Computed values

reduced-density amorphous InGaZnO4 (ρ = 5.53 g cm⁻³), H that isn't a hydroxyl's at an O vacancy holding one H (charge 0; with one electron trapped on metals) by HSE06 on r²SCAN geometries (remark: not checked against measurements; a learned potential made the glass; such forms are almost never the stable ones; some sites may ionize in a larger cell) => site-averaged isotropic hyperfine constant of ¹H (16 sites) 47 MHz, isotropic part of the hydrogen-1 hyperfine tensor (lowest of 16 sites) 4 MHz, highest ¹H isotropic hyperfine coupling A_iso among 16 sites 190 MHz, 1σ dispersion in the isotropic part of the ¹H hyperfine tensor over 16 sites 47 MHz, isotropic ¹H hyperfine coupling (mean over the 3 sites where it's bonded to 1 Ga) 15 MHz, isotropic ¹H hyperfine coupling (mean over the 5 sites where it's bonded to 1 In and 1 Ga) 32 MHz
hydroxylated (101) face of α-cristobalite SiO2 with 4.9 OH nm⁻² present as single silanols, band of the O-C stretch of CH3 bonded to O (the 2nd highest in wavenumber of 3 such; one mode per cell) at the reacting site after the step O-H* + Hf(OMe)4 → O-Hf(OMe)3* + MeOH, in-plane cell area of 1.6 nm² by r²SCAN+rVV10 (remark: the product may have lower forms) => average interatomic distance in the bonds that stretch 1.414 Å, bond-projected interatomic force constant in Cartesian coordinates 21.4 eV/Å², band composition (share of the assigned motion) 57 %
B2H6 adsorbed on the clean Ru(0001) surface, coverage 0.99 per nm², reacted: split into B2H5 (on Ru) and H (on Ru), 2 B-H bonds opened by r²SCAN+rVV10 (remark: this method missed its lab check) => reactive adsorption energy relative to the gas-phase molecule (negative = exothermic) -3.62 eV
isolated slab with 6 metal-atom layers built from bulk P21/c HfO2 in the (001) orientation, 2 H2O(ads) per side per cell, cell area 26 Å² by r²SCAN+rVV10 (remark: not checked against measurements) => mean cation q_Bader (cation layer 1 from the surface, two-face average) 2.65 e, mean cation q_Bader (cation layer 2 from the surface, two-face average) 2.65 e, mean cation q_Bader (cation layer 3 from the surface, two-face average) 2.65 e
Cl-covered Si(110), reaction GeH2(g) + Cl* → GeH2Cl* (insertion in a surface bond) at a surface Si atom, 1.25 nm² cell by transition-state theory on HSE06-D3(BJ)//r²SCAN+rVV10 (remark: not checked against measurements; includes the strain of a crowded layer) => log10 of the rate in s⁻¹ per unoccupied site for gas-phase reactant at 1 Torr crossing the barrier at 400 °C -0.2, log10 of the rate in s⁻¹ per unoccupied site for gas-phase reactant at 1 Torr crossing the barrier at 600 °C 0.2, log10 of the rate in s⁻¹ per unoccupied site for gas-phase reactant at 1 Torr crossing the barrier at 800 °C 0.4, log10 of the rate in s⁻¹ per unoccupied site for gas-phase reactant at 1 Torr crossing the barrier at 1000 °C 0.6, lg(k/s⁻¹), adsorbed state → TS, at 400 °C 6.7, lg(k/s⁻¹), adsorbed state → TS, at 600 °C 7.7
reaction MoCp(CO)* → Mo(Cp)* + CO* on Mo(321) by r²SCAN+rVV10//rev-vdW-DF2 (remark: the same calculation in rev-vdW-DF2 missed its lab check; the barrier may be far too high, as the path may not begin at the reactant's lowest pose) => activation energy from the adsorbed reactant 0.83 eV
reaction Si(NH2)2(g) → Si(NH2)(g) + NH2(g) by PBE0-D3(BJ)//ωB97X-D3(BJ) (remark: not checked against measurements) => bond dissociation energy D_0 4.13 eV
β-phase Si3N4(0001) with 6.0 OH and 6.0 NH per square nanometre and ZrCl4 adsorbed on it, undissociated, 0.67 molecules/nm² by rev-vdW-DF2//r²SCAN+rVV10 (remark: not checked against measurements; the surface is metastable, as it has a lower form; a bond of the surface opens) => adsorption energy (negative if bound) -1.19 eV